{"formula": "Rh2Pt7", "sg": "P-31m", "xc": "r2SCAN+rVV10", "net magnetization [μB per atom]": 0.52}
{"formula": "LaO(O2)", "sg": "Cmcm", "xc": "r²SCAN", "shear modulus μ [GPa]": 38, "E [GPa]": 101}
{"formula": "Be(OH)2", "sg": "P212121", "xc": "HSE06+D3", "net magnetization [μB per atom]": 0.00}
{"formula": "KCdGeAs2", "sg": "P-1", "xc": "r2SCAN+rVV10", "vertical energy gap from the conduction band edge to the next band up [eV]": 0.51, "minimum energy spacing between the highest and second-highest valence bands near the band edge [eV]": 0.27, "mh* along the lightest direction [m₀]": 0.37, "highest hole effective mass in any crystal direction [m₀]": 35.72, "depth of the highest opposite-spin valence state below the valence band maximum [eV]": 0.00, "energy separation between the highest and second-highest valence bands at the VBM k-point [eV]": 0.43}
{"formula": "ordered Hg0.75Zn0.25Te", "sg": "I-42m", "case": "(001) face", "xc": "r²SCAN", "surface formation energy [J/m²]": 0.16}
{"formula": "ordered Cd0.5Zn0.5Se", "sg": "P-4m2", "xc": "PBEsol, with HSE06's band energies", "acoustic phonon contribution to electron resistivity (to the nearest 5%) [%]": 0.00, "τm (electrons) [fs]": 61, "μe (best axis, full e–ph matrix elements) [cm² V⁻¹ s⁻¹]": 840, "magnitude of the Seebeck coefficient at an electron concentration of 10¹⁸ cm⁻³ in that model [μV K⁻¹]": 210, "electron density-of-states effective mass (HSE06) [m₀]": 0.12, "ρ_acoustic/ρ_total for holes, to the nearest 5% [%]": 5}
{"formula": "ZrSiO4", "sg": "I41/amd", "case": "temperature: 300, grain: 20, mass of: Si, mass: 74.9", "xc": "Boltzmann equation in r2SCAN, with Si's mass set to 74.9", "relative coherence contribution to the lattice thermal conductivity at 300 K (BTE, r2SCAN, one element's mass changed) [%]": 2.57, "four-phonon contribution to the total scattering rate of heat-carrying phonons at 300 K with one element's mass modified (BTE, r2SCAN) [%]": 3.0, "phonon mean free path at 50% cumulative lattice thermal conductivity at 300 K (BTE, r2SCAN, one element's mass changed) [nm]": 47.1, "r2SCAN phonon thermal conductivity in the a direction at 300 K from Boltzmann transport theory with one element's mass artificially altered [W/m·K]": 18.71, "κL along b at 300 K (r2SCAN, phonon BTE, modified mass for one element) [W/m·K]": 18.71, "lattice thermal conductivity along the c axis at 300 K (BTE, r2SCAN, one element's mass modified) [W/m·K]": 24.62}
{"formula": "Ca2Al3O6F", "sg": "P-1", "xc": "r2SCAN+rVV10", "net magnetization [μB per atom]": 0.00}
{"formula": "BaSrCoN2", "sg": "C2/m", "xc": "r²SCAN", "remark": "without scattering by spins", "phononic thermal conductivity κph parallel to the crystallographic a axis at 300 K from the BTE at the r2SCAN level [W/m·K]": 2.96, "b-axis lattice thermal conductivity at 300 K from the Boltzmann transport equation with r2SCAN [W/m·K]": 4.00, "c-axis lattice thermal conductivity at 300 K from the Boltzmann transport equation with r2SCAN [W/m·K]": 3.26, "Tr(κL)/3 of the isotopically pure material at 300 K (BTE, r2SCAN functional) [W/m·K]": 3.83, "r2SCAN Boltzmann-transport lattice thermal conductivity κl along the best-conducting direction at 300 K [W/m·K]": 4.72}
{"formula": "Sc2BiTe", "sg": "P63/mmc", "xc": "r2SCAN+rVV10", "mean atomic volume [Å^3/atom]": 26.1}
{"formula": "LiScSiO4", "sg": "Pnma", "case": "(010) face", "xc": "r2SCAN+rVV10", "surface formation energy [J/m²]": 1.29}
{"formula": "ScIn2", "sg": "Cmmm", "xc": "r²SCAN", "computed band-gap energy [eV]": 0.00}